Calculated properties

When BiTaW2O10 (bismuth tantalum tungsten oxide) [Amm2] is calculated with r²SCAN, the electron effective mass along a is 0.30 m_e, the electron effective mass m_e* along the b direction is 0.64 m_e and the electron effective mass along [001] is 1.5 m_e.
When CuFeO3 (copper iron oxide) [R-3] is calculated with r²SCAN+U, the conduction-band effective mass parallel to the ab plane is 2.7 m_e and the electron effective mass along [001] is 1.6 m_e.
We ran r²SCAN+rVV10 on K2PaSe3 (potassium protactinium selenide) [C2/m] and found that its electron effective mass at 5° from [101] is 10 m_e, its electron effective mass at 8° from [10−1] is 15 m_e and its electron effective mass m_e* along the b direction is 24 m_e.
When Sn3O4 (tin oxide) [P21/c] is calculated with r²SCAN+rVV10, the electron effective mass along [001] is 0.29 m_e, the electron effective mass perpendicular to the bc plane is 1.1 m_e and the electron effective mass m_e* along the b direction is 1.1 m_e.